formula	space group	system	functional	remark	magnetic moment [Bohr magnetons per atom]	measured
tetragonal Fe2Co5Ni	P4/mmm	+2% uniaxial strain along [001]	DFT (PBEsol)	-	1.69	-
monoclinic BiMn2VO7	Cm	+2% biaxial strain in the (001) plane, other dimensions held	PBE+U	-	0.73	-
tetragonal FeCo3	P4/mmm	+2% biaxial strain in the (100) plane	AM05	-	1.90	-
cubic Cu2Mn2OF6	Fd-3m	-	PBE+U	-	1.01	-
KFeZr2O6	Amm2	-	DFT (PBE)	not the ground state	0.50	-
ilmenite-type CoMnO3	-	+1.6% biaxial strain in the (0001) plane	LDA (VWN)	not the ground state	1.11	unstrained CoMnO3 (ilmenite, R-3): saturation moment per atom 0.14 μB (approximate, per formula unit)
monoclinic NiFe	C2/m	+1.5% biaxial strain in the (100) plane, other dimensions held	DFT (PBE)	-	1.65	unstrained Fe0.5Ni0.5 (alloy, Fm-3m): saturation moment per atom 1.56 μB (single crystal, 300 K, disordered, volume magnetization)
Cu2MnSnTe4	I-42m	-	RPBE	-	0.57	-
CaGd2Au7Si4	Pnnm	-	PBE+U	-	0.00	-
tetragonal Fe6CoPt	P4/mmm	+1% biaxial strain in the (001) plane	DFT (PBEsol)	-	2.27	-
AgCrSeTe	R3m	+3% biaxial strain in the (0001) plane	MS2	-	0.75	-
rhombohedral RuCo3	R-3m	-1% biaxial strain in the (0001) plane	optB88-vdW	-	0.97	-
rhombohedral KTiSe2	R3m	-4.5% biaxial strain in the (0001) plane	WC	-	0.00	-
Fe5CuSe6	R-3	-	r2SCAN meta-GGA	-	1.26	-
Mn2VSbTe5	-	freestanding sheet, +1% biaxial strain in its plane	DFT (PBE)	-	1.30	-
cubic SrRuO3	Pm-3m	-	DFT-LDA	-	0.16	SrRuO3 (orthorhombic perovskite, Pnma): saturation moment per atom 0.28 μB
cubic rubidium cobalt trifluoride (RbCoF3)	Pm-3m	-	DFT (PBEsol)	-	0.00	-
orthorhombic Fe4PtNi3	Cmmm	+2% uniaxial strain along [010], other dimensions held	DFT (PBE)	-	1.63	-
orthorhombic Zr2VRu3Si3	Amm2	-	RPBE	-	0.14	-
cubic VGa3	Pm-3n	at 10 GPa	DFT (PBE)	not the ground state	0.12	-
tetragonal BaCaRu2O6	P4/mmm	on the lattice of BaCaSn2O6	DFT (PBEsol)	-	0.40	-
A15 V3Ga	Pm-3n	spins ferromagnetic	DFT (PBEsol)	-	0.00	-
monoclinic manganese thiophosphate (MnPS3)	C2/m	+1% biaxial strain in the (001) plane, other dimensions held	rev-vdW-DF2	-	0.00	-
orthorhombic CoCu	Pmm2	-0.75% biaxial strain in the (001) plane	DFT (PBE)	-	0.77	-
Li4CuMnO4	P2/m	-	revPBE	-	0.34	-
Fe3CoNi8	Pmmm	-	DFT (PBEsol)	-	1.22	-
NaSbMn2O6	P4mm	-	r2SCAN meta-GGA	-	0.60	-
hexagonal MgHgV3O8	P63mc	-	PBE+U	-	0.23	-
rock salt SmO	-	-	DFT (PBE)	-	2.94	-
orthorhombic Lu3Co2Si3	Cmcm	-	DFT (PBE)	-	0.00	-
tetragonal Cu2HfVO4	P4/mmm	-	DFT-LDA	-	0.28	-
tetragonal PdMn	P4/mmm	on the lattice of NiMn	DFT (PBE)	-	2.11	-